At the transition-state theory on optB88-vdW//r2SCAN+rVV10 level, the reaction O-H* + Ru(EtCp)2 → O-Ru(EtCp)* + EtCpH (Ru(EtCp)2 = bis(ethylcyclopentadienyl)ruthenium) at a full inhibitor layer of 1,3-diisopropylimidazol-2-ylidene (bound by IiPr + H* → C9H17N2*; 0.7 per nm²) on amorphous SiO2 with a methylated surface, used as a model of SiOCH, having 2.8 Si-CH3 and 1.4 OH per square nanometer (1.45 nm² cell, gas at 10 Pa) (remark: not checked against measurements; one patch of a glass that a learned potential made; the slab may have a lower form; with estimated vibrations) shows an Arrhenius activation energy referenced to the adsorbed state at 250 °C of 2.61 eV, a log10 of the surface reaction rate constant relative to the adsorbed state, k in s⁻¹, T = 250 °C of -12.0, a log10 of the reverse rate constant in s⁻¹ at 250 °C of 7.9, an Arrhenius-form activation energy for release of the gaseous product from the surface at 250 °C of 1.34 eV, a decadic logarithm of the rate constant for release of the gaseous product from the surface in s⁻¹ at 250 °C of 6.3 and a log10 of the reaction probability at 250 °C of -22.6.